Simulation summary

Calculations on a sheet of ordered Hf0.5Zr0.5NBr with DFT (PBEsol) yield an ionization potential of 6.19 eV.
Calculations on CoNi3Si8 in Pm-3m with DFT (PBEsol) (remark: doubtful) yield a density of states within about 0.4 eV of the Fermi level of 0.170 states/eV per atom.
Calculations on orthorhombic Fe3Ni5 in No. 25 (biaxially strained by -1% in the (001) plane) with DFT (PBE) yield a longest distance from Ni to its first shell of neighbours of 2.610 Å and a strain normal to the (001) plane of 0.832 %.
Calculations on MgSnAl4O8 in F-43m with PBE+D3 (remark: doubtful) yield a hole mass (harmonic mean over directions) of 1.608 m_e.